Simulation summary

When the reaction Sn-O-H* + SiH3(NiPr2) → Sn-O-SiH3* + HNiPr2 (next cycle's ligand exchange; following O-H* + SnCl4 → O-SnCl3* + HCl and then O-SnCl3* + H2O → O-SnCl2(OH)* + HCl and then O-SnCl2(OH)* + H2O → O-SnCl(OH)2* + HCl and then O-SnCl(OH)2* + H2O → O-Sn(OH)3* + HCl; the grafted Sn is bonded to one O and one OH of the surface) on low-cristobalite SiO₂(101) carrying 4.9 single (Q³) SiOH groups per 100 Å² (1.63 nm² surface cell) is calculated with HSE06-D3(BJ)//r2SCAN+rVV10 (remark: the starting surface has a lower form), the calculated gap of the thin slab with its surface states (before the step) is 6.18 eV, the highest occupied level of the slab (before the step, relative to vacuum) is -8.82 eV and the lowest unoccupied level of the slab (before the step, relative to vacuum) is -2.64 eV.